Calculated properties

Measurements on Rh7B3 (P63mc) find a density of 10.823 g/cm³ (X-ray). r2SCAN gives Rh7B3 (No. 186) a shear modulus of elasticity of 68.6 GPa, an E-modulus of 189 GPa, a Poisson coefficient of 0.38, a ρ of 10.8 g/cm³, a bulk modulus of elasticity of 258 GPa and a universal anisotropy index A^U of 0.50.
r2SCAN gives TbCuPb (No. 186) a shear modulus of elasticity of 51.3 GPa, an E-modulus of 126 GPa, a Poisson coefficient of 0.23, a ρ of 10.6 g/cm³, a bulk modulus of elasticity of 77.1 GPa and a universal anisotropy index A^U of 0.16.